Calculated properties

[LDA on r2SCAN+rVV10 geometries] freestanding (010)-oriented ZrO2 thin film 6 cation layers thick, cut from the ferroelectric orthorhombic Pca2_1 phase, polar axis c, 2×1 cell, bare, doped with 1 Ge for Zr per 54 Å² cell, dopants in the second cation layer (remark: the same calculation in r2SCAN+rVV10 missed its lab check): Ge segregation energy from the middle of the slab, negative values favourable = -0.383 eV per Ge